Computed values

| compound | symmetry | system | functional | remark | result |
|---|---|---|---|---|---|
| tetragonal LaSi2Sb | P4/mmm | - | DFT (r2SCAN) | doubtful | DOS near EF (about ±0.4 eV) 0.533 states/eV per atom |
| monoclinic Mg2Si2PSb2As | C2 | - | DFT-LDA | - | cell volume per atom 25.2 Å³/atom |
| rhombohedral SnMgPb2Te4 | R3m | biaxially strained by -1% in the (11-20) plane | hybrid DFT (HSE06) | - | strain perpendicular to the (11-20) plane 0.822 % |
| trigonal RhSrO6I | P312 | - | r²SCAN+D3(BJ)-ATM | without LO-TO splitting | highest-frequency Γ mode without LO–TO splitting 676 cm⁻¹ |